Compound  System  Theory  Remark  Isotropic hyperfine interaction with the indium-115 nucleus [MHz]  Smallest-magnitude principal value of the ¹¹⁵In hyperfine tensor [MHz]  Second-strongest principal hyperfine coupling to the indium-115 nucleus [MHz]  Principal value of A(¹¹⁵In) with the largest magnitude [MHz]
low-density amorphous InGaZnO4 (4.75 g/cm³)  In atom (neighbours O at 2.09, 2.17, 2.19, 2.32, 2.34 and 2.38 Å; nearest metal Ga at 2.99 Å; 5.09 Å from the defect) at an O vacancy holding one H (charge 0; as H on metal; the missing O was bonded to 2 In and 1 Zn; nearest metals Zn at 1.7 Å, In at 2.3 Å, In at 2.4 Å, Ga at 3.2 Å and Ga at 3.7 Å)  HSE06 on r2SCAN geometries  not checked against measurements; a learned potential made the glass; this method's Ga and In couplings were 30 to 70% too small in two measured radicals; the isotropic part lacks core polarization; this form is never the stable one in HSE06  129  124  125  138